crystal & system & functional & remark & NQCC C_Q for Ga-71 [MHz] & EFG asymmetry parameter η \\
\hline
amorphous InGaZnO4 & Ga atom (bonded to 5 O; 2.62 Å from the defect) at interstitial H (charge +1; as a hydroxyl; nearest metals Zn at 2.2 Å, In at 2.5 Å, In at 2.6 Å, Ga at 2.6 Å and In at 2.7 Å) & r²SCAN & such values missed their lab check; a learned potential made the glass & 18.8 & 0.81 \\